r2SCAN meta-GGA run on SrAuIn in Pnma, #62 finished: calculated band gap = 0.00 eV
DFT (PBEsol) run on Sr₂CaMgCl₈ in Cmmm, #65 finished: calculated band gap = 4.74 eV
HSE06 hybrid DFT run on TaNbVWTe₈ in Cm, #8, +4.5% equibiaxial strain in (100), other strain components zero finished: calculated band gap = 0.00 eV
HSE06 hybrid DFT run on Mg₂GeO₄ in I4̄2d, #122, +3% equibiaxial strain in (001), other strain components zero finished: calculated band gap = 4.83 eV [experiment: Mg2GeO4 (spinel, Fd-3m): optical gap 5.1 eV (film, spectroscopic ellipsometry)]
HSE06 hybrid DFT run on NaLaZr₂O₆ in R3, #146, under uniaxial strain of -0.75% in the [11̄00] direction finished: calculated band gap = 5.54 eV
DFT (PBEsol) run on ordered In₀.₅Al₀.₅Te in Cm, #8, under uniaxial strain of +1.5% in the [100] direction finished: calculated band gap = 0.00 eV
B1WC run on Hg₃S₂Se in P6₃mc, #186, +3% equibiaxial strain in (0001) finished: calculated band gap = 0.00 eV
HSE06+D3 run on CdI2-type HfSe₂, +1.12% [112̄0]/[11̄00] shear strain finished: calculated band gap = 1.08 eV [experiment: unstrained HfSe2 (CdI2 type, P-3m1): band gap 1.13 eV (indirect, optical absorption)]
evGW0@r2SCAN run on Al₄BPAs₄ in Imm2, #44 finished: calculated band gap = 1.56 eV
evGW0@r2SCAN run on orthorhombic SrSnO3 in Pnma, +1.8% shear strain between [001] and [010] finished: calculated band gap = 4.16 eV [experiment: unstrained SrSnO3 (perovskite, Pnma): optical gap 4.06 eV]
rVV10 run on C₂₂H₁₀Cl₄N₂ in P1̄, #2, pressure: 1.5 GPa finished: calculated band gap = 1.24 eV
HSE06 hybrid DFT run on Sc8AlInBi2N4 in Imm2 finished: calculated band gap = 0.00 eV
HSE06 hybrid DFT run on Ba₂CaNbS₆ in C2/m, #12, pressure: 4 GPa finished: calculated band gap = 0.00 eV
DSH run on Ruddlesden-Popper Ba2SnO4 in I4/mmm, +3% shear strain between [110] and [001] (remark: doubtful: differences from other cells or methods may come from unequal k-meshes, smearings or other settings) finished: calculated band gap = 5.63 eV
rev-vdW-DF2 run on ordered Ta₀.₅Nb₀.₅S₂ in Pc, #7 finished: calculated band gap = 0.00 eV
r2SCAN meta-GGA run on TiCo₅ in F4̄3m, #216, +2.25% equibiaxial strain in (001) (remark: doubtful) finished: calculated band gap = 0.00 eV